Task: estimate the DFT (r2SCAN) result for Ni5Ga2Al (I4/mmm).
Answer: imaginary part of the interband dielectric function at 3 eV 7.4 and imaginary part of the interband dielectric function at 5 eV 12

Task: estimate the r2SCAN+SOC result for AcHBr$_{2}$ (P6$_{3}$/mmc).
Answer: SOC-induced valence-band spin splitting 0.00 meV, linear-in-k valence-band spin-splitting parameter 0.00 eV Å, conduction-electron spin splitting 0.00 meV and spin-splitting coefficient α$_{CB}$ 0.00 eV Å